Calculated properties

Compound; Space group; Case; Method; Work function [eV]
rhombohedral Mg₂Ni₃Si(10-11) slab; No. 166; no spin; r2SCAN+rVV10; 3.50
rhombohedral ZrTa₂C₂(01-18) slab; No. 166; -; r2SCAN; 3.53
orthorhombic ZrGa(131) slab; No. 63; -; r2SCAN; 3.84
tetragonal Nb₄WSi₃(102) slab; No. 140; -; r2SCAN; 4.19
hexagonal NbCrSi(10-11) slab; No. 189; -; r2SCAN; 3.79
tetragonal TaCuAl₂(111) slab; No. 123; -; r2SCAN; 4.64
Zr2Ni2Ag; P4/mbm; (210) surface, no spin; r2SCAN; 4.25
rhombohedral Na₆CuGe₂(10-10) slab; No. 166; -; r2SCAN; 2.43